Simulation summary

When a Mg-for-C substitution in 3C-SiC (F$\bar{4}$3m) (charge +4, Mg relaxed off the site, like an interstitial beside a vacancy) is calculated with HSE06 (partly with r2SCAN force constants) + T-matrix (remark: not checked against measurements; the defect's scattering is probably a little low; a charged defect's resonance can depend on the cell's size; from a small supercell, whose images affect the defect strongly), the lowest resonant phonon-scattering frequency (sharp or broad, from the scattering phase shifts) is 4.2 THz.